a-SiO2 (4.1 OH/nm²), reaction O-H* + EtI → O-C2H5* + HI (EtI = iodoethane), 1.45 nm² surface unit cell, gas-phase pressure of 10 Pa / transition-state theory on rev-vdW-DF2//r2SCAN+rVV10 (remark: not checked against measurements; one patch of a glass that a learned potential made; the slab has a lower form) / Arrhenius activation energy of desorption of the gaseous product (250 °C) 0.43 eV / log10 of the rate constant of desorption of the gaseous product in s⁻¹ (250 °C) 11.2
CuAu-I ordered In0.5Ga0.5As (P-4m2, No. 115), antisite indium on the arsenic sublattice (InAs), spin-polarized, total moment 1 μB at charge state +1 and 0 μB at charge state 0 / DD-r2SCAN (remark: such values missed their lab check) / relaxation energy (charge +1, from the geometry of charge 0) 0.17 eV / Huang Rhys factor (charge +1, from the geometry of charge 0) 19 / effective phonon energy (charge +1, along the +1/0 configuration coordinate) 9 meV / relaxation energy (charge 0, from the geometry of charge +1) 0.21 eV / Huang Rhys factor (charge 0, from the geometry of charge +1) 21 / effective phonon energy (charge 0, along the +1/0 configuration coordinate) 9 meV
the aqueous cleavage of the Si-N bond of Si(NH2)3-N(SiH3)2 (a cluster model of silicon nitride) by H2SO4, 3 further explicit waters, etchant at 1 mol/L, its parts already together, associative path / LC-ωPBE-D3(BJ)/SMD//B3LYP-D4 (remark: this method missed its lab check) / Gibbs energy of the fourth transition state relative to the separated reactants (Si-O forms, 25 °C) -64.6 kJ/mol / Gibbs energy of the fourth intermediate relative to the separated reactants (adduct, 25 °C) -137.8 kJ/mol / Gibbs energy of the fifth transition state relative to the separated reactants (2 H transfers, 25 °C) -61.1 kJ/mol / Gibbs energy of the fifth intermediate relative to the separated reactants (adduct, 25 °C) -71.2 kJ/mol / Gibbs energy of the sixth transition state relative to the separated reactants (Si-N breaks, 25 °C) -59.0 kJ/mol / Gibbs energy of the product complex relative to the separated reactants (25 °C) -119.8 kJ/mol
AlHCl* → AlCl* + H* on Mo(110) / r2SCAN+rVV10//rev-vdW-DF2 (remark: this method puts whole depositions too far uphill) / reaction energy (each species adsorbed separately) -0.22 eV
clean (110) surface of tungsten, reaction Hf(NO3)4 → HfN4O12* (with its ring open) at a full inhibitor layer of butanethiol (bound by BuSH → C4H9* + S* + ½ H2; 2.7 per nm²), less one molecule per cell,, 1.48 nm² surface unit cell, gas-phase pressure of 10 Pa / transition-state theory on optB88-vdW//r2SCAN+rVV10 (remark: not checked against measurements; a higher saddle may lie on the way; an upper limit; with estimated vibrations) / log10 of the net rate per site in s⁻¹, ignoring competing reactions (150 °C) 4.1 / log10 of the net rate per site in s⁻¹, ignoring competing reactions (250 °C) 4.0 / log10 of the net rate per site in s⁻¹, ignoring competing reactions (350 °C) 4.0
bare Rh(111), reaction SiH3* → SiH2* + H* (further dissociation; following SiH4 → SiH3* + H*; the grafted Si is bonded to three Rh of the surface), 0.99 nm² cell / r2SCAN+rVV10 (remark: not checked against measurements; a higher saddle may lie on the way; a ligand had already left the adsorbed group, unlike in the equation; r2SCAN+rVV10's magnetism here may be an artefact; the starting fragment isn't quite the equation's) / activation barrier 0.44 eV / reverse barrier 0.25 eV
gaseous Al(OAc)⁺, doublet, cation of: (acetato)aluminium / ωB97X-D3(BJ) / Al-O distance (center to ligand) 1.831 Å / O-Al-O angle 72 degrees
amorphous oxide of In and Zn in the atomic ratio 1:5, Zn atom (neighbours O at 1.89, 1.92 and 2.07 Å; H at 1.71 Å; nearest metal Zn at 2.69 Å; 1.71 Å from the defect) at interstitial H (charge 0; as H on metal; nearest metals Zn at 1.7 Å, Zn at 1.8 Å, Zn at 2.1 Å, Zn at 3.0 Å and Zn at 3.1 Å) / LAK on r2SCAN geometries (remark: a learned potential made the glass; the structure isn't a minimum in HSE06; the isotropic part lacks core polarization; this form is never the stable one in HSE06) / isotropic ⁶⁷Zn hyperfine coupling 2.6 MHz / principal ⁶⁷Zn hyperfine value (smallest in size) -0.9 MHz / principal ⁶⁷Zn hyperfine value (middle in size) -7.4 MHz / principal ⁶⁷Zn hyperfine value (largest in size) 16.0 MHz